First-principles data

Bi adatom on free-standing single-layer 1H-MoS₂ with a 21.8° tilt boundary of 5- and 7-fold rings containing S-S bonds, relaxed adsorbed position, 120 atoms per periodic cell of the sheet | HSE06+rVV10 on r2SCAN+rVV10 geometries (remark: the cell has a second, opposite boundary) | highest filled level relative to the vacuum (on the atom's side): -5.48 eV | lowest empty level relative to the vacuum (on the atom's side): -5.08 eV
the Σ29 (423)[11-2] symmetric tilt grain boundary in bcc W | DFT-r2SCAN (remark: not checked against measurements) | work of separation to the crystal's plain, relaxed faces: 5.14 J/m² | work of cleaving the perfect crystal on the boundary's planes: 7.84 J/m²